First-principles data

| Crystal | Symmetry | Method | Result |
|---|---|---|---|
| As2Ge4HgSiSn2 | I-4m2 | DFT-r2SCAN | formation enthalpy 0.03 eV/atom |
| Lu2O7Sn4 | P21 | DFT-r2SCAN | calculated Kane energy parameter of the lowest vertical band-to-band transition 0.22 eV |
| Ag2GeHg2O4 | I222 | HSEsol | calculated direct band gap 1.08 eV; crystallographic density D_x 9.25 g/cm^3; energy above the lowest-energy combination of other phases 61 meV/atom |
| CuTiO3 | P-1 | r2SCAN+U | volume per atom 10.5 Å^3/atom |